Q: What does r2SCAN+D3(BJ) give for PdO<sub>2</sub>F<sub>5</sub> (space group P1) (+1.2% [001] uniaxial strain)?
A: The calculated VBM–CBM gap is 0.0 eV.